{"formula": "YPt2Al", "sg": "R-3m", "xc": "HSEsol", "density of states within about 0.2 eV of the Fermi level [states/eV per atom]": 0.432, "mean Fermi velocity [10⁵ m/s]": 6.664}